Computed values

| Crystal | Symmetry | Theory | Local orbital moment on Rh for spin quantisation along the c axis [μ_B] | Hafnium orbital moment m<sub>orb</sub> for S ∥ a [μ_B] | Rhodium orbital moment m<sub>orb</sub> for S ∥ a [μ_B] |
|---|---|---|---|---|---|
| HfNiRh<sub>4</sub>Zn<sub>2</sub> | P4/mmm, #123 | r²SCAN with spin–orbit coupling | 0.022 | -0.007 | 0.021 |